* the gas-phase reaction SnH2(C2H4) → SnH2 + C2H4: PBE0-D3(BJ) shortest Sn-C distance to the leaving ligand in the reactant 2.502 Å, longest Sn-C distance to the leaving ligand in the reactant 2.699 Å, total Wiberg-Mayer bond order to the leaving ligand 0.71, Bader charge on the leaving ligand in the reactant 0.00 e, electronic dissociation energy to unrelaxed fragments 80 kJ/mol
* gas-phase reaction Sn(allyl)Cl3 → SnCl3 + allyl: PBE0-D3(BJ) shortest Sn-C distance to the leaving ligand in the reactant 2.147 Å, longest Sn-C distance to the leaving ligand in the reactant 3.881 Å, total Wiberg-Mayer bond order to the leaving ligand 0.86, relaxed force constant of the bond that breaks 191 N/m, Bader charge on the leaving ligand in the reactant -0.21 e, electronic dissociation energy to unrelaxed fragments 268 kJ/mol